Calculations on the point defect Fᵢ in α-Al₂O₃ (#167) (in the most stable geometry along its diffusion pathway) with HSE06 (remark: a rival form or path lies close; not checked against measurements) yield a lowest principal value of the defect elastic dipole, q = +1, Fermi energy at the valence-band maximum (expansion positive) of 13.7 eV, a median eigenvalue of Pij for q = +1 and EF = Ev (positive = lattice expansion) of 21.4 eV and an elastic dipole tensor, max. principal value (q = +1, EF at VBM, > 0 for expansion) of 23.3 eV. With r²SCAN, we obtain for interstitial sulfur (Sᵢ) diffusion in beta-Si₃N₄ (path: the lowest for long-range travel along one line, charge -2) (remark: not checked against measurements) a diffusion energy barrier of 0.14 eV. Calculations on interfacial Cl at coincident Cu(111)/3C-SiC(-1-1-1) (C-terminated) (1 solute per 0.72 nm², 13:9 surface unit cell match, twist angle 13.9°, SiC strain -1.4% and -1.4%) with r²SCAN (remark: not checked against measurements; an idealized interface, with no sites tried inside the SiC) yield an E_seg,FS (solute, bulk Cu substitutional site to Cu fracture surface, negative if bound) of -3.81 eV. With ωB97M-V/SMD//B3LYP-D4, we obtain for OH⁻-induced splitting of Ga(OH)₂(H₂O)-NHGa(OH)₂(H₂O) (GaN model cluster) at its Ga–N bond under aqueous conditions (reactants plus 3 explicit H2O, etchant conc. 1 M, hydrolysis route) (remark: this method missed its lab check; includes the metal's uptake of water; the metal may hold too few waters; forms with a further bridge, which can be much lower, were left out) a ΔEel(separated reactants → reactant complex) of -143.8 kJ mol⁻¹, an electronic energy of the Ga–N bond-breaking TS with respect to the isolated reactants of -73.6 kJ mol⁻¹ and an electronic energy of the product complex relative to the isolated reactants of -143.8 kJ mol⁻¹. With r2SCAN+rVV10//rev-vdW-DF2, we obtain for the reaction chd* → cyclo[CH2CHCHCHCHCH]* + H* on Ir(111) precovered with 11.6 F per nm² (1.03 nm² cell, chd: 1,3-cyclohexadiene) (remark: the same calculation in rev-vdW-DF2 missed its lab check on clean surfaces' barriers) an activation energy from the adsorbed reactant of 0.36 eV and a TS energy shift, covered minus clean surface, gas-referenced of -0.86 eV. With r2SCAN+rVV10//rev-vdW-DF2, we obtain for BH* dissociation to B* and H* on the Mo(111) surface (remark: not checked against measurements) an energy change of the surface reaction, each species adsorbed on its own of -0.05 eV. Calculations on the Zn + Os system (two neutral atoms in free space) (lowest electronic state found, unrestricted calculation) with scalar-relativistic PBE0 (remark: unlike r2SCAN's) yield a 2M_S at R = 1.4 Å of 0.00. Calculations on gaseous CHClBr (name: bromochloromethyl radical) with binary-encounter-Bethe (BEB) theory on Hartree-Fock orbitals with an ωB97M-V threshold (remark: not checked against measurements) yield a total electron-impact ionization cross section at 10 eV of 0.165 Å², a total electron-impact ionization cross section at 12 eV of 0.423 Å², a total electron-impact ionization cross section at 15 eV of 1.56 Å², a total electron-impact ionization cross section at 20 eV of 3.69 Å², a total electron-impact ionization cross section at 30 eV of 6.57 Å² and a total electron-impact ionization cross section at 50 eV of 8.82 Å². Calculations on the formation of SiH* and H* from adsorbed SiH₂ on (010)-oriented ScSi with Sc/Si surface termination (Miller indices for c < a < b) with harmonic transition-state theory on optB88-vdW//rev-vdW-DF2 (remark: the same calculation in rev-vdW-DF2 missed its lab check on barriers; the program warned about an electronic state; the barrier may be too low, as DFT didn't follow the whole path) yield a log10 of the rate constant of the forward reaction in s⁻¹ at 200 °C of 11.1, a log10 of the rate constant of the forward reaction in s⁻¹ at 300 °C of 11.4, a log10 of the rate constant of the forward reaction in s⁻¹ at 400 °C of 11.7 and a log10 kb (s⁻¹ per site, unit coverages) at 300 °C of 6.9. With DD-r2SCAN, we obtain for the Li(Mg)–V(O) center in MgO (lowest formation energy configuration for each q) (remark: the supercell may bias an open shell's anisotropy; not checked against measurements) a lowest eigenvalue of the elastic dipole tensor in charge state 0 (positive for lattice expansion) of 0.2 eV, an intermediate eigenvalue of the elastic dipole tensor in charge state 0 (positive for lattice expansion) of 1.3 eV and a largest eigenvalue of the defect force-dipole tensor at charge 0 (positive when the defect expands the lattice) of 1.3 eV. Calculations on the reaction in which HF, acting with H₃PO₄, splits the Si–O bond of Si(OSiH₃)₂(CH₃)–OSiH₃ (a cluster model of a low-dielectric-constant organosilicate) in water (extra explicit H2O: 3, etchant: 1 mol/L, preassociated, mechanism: associative) with LC-ωPBE-D3(BJ)/SMD//B3LYP-D4 (remark: this method missed its lab check; in ωB97M-V/SMD it lies below a neighboring minimum, so is no barrier from that side) yield a G_rel of the 2nd TS (2 H transfers, T = 25 °C, zero at isolated reactants) of 61.3 kJ mol⁻¹. With transition-state theory on r2SCAN-D4//PBE0-D3(BJ), we obtain for the gas-phase reaction SiMe4 + H2O → SiMe3(OH) + CH4 (remark: not checked against measurements; the barrier from the reactants' complex may be much higher) a log10 of the pseudo-first-order rate constant in s⁻¹ at 100 Pa of co-reactant and 200 °C of -17.3, a log10 of the pseudo-first-order rate constant in s⁻¹ at 100 Pa of co-reactant and 300 °C of -13.7 and a log10 of the pseudo-first-order rate constant in s⁻¹ at 100 Pa of co-reactant and 400 °C of -11.2.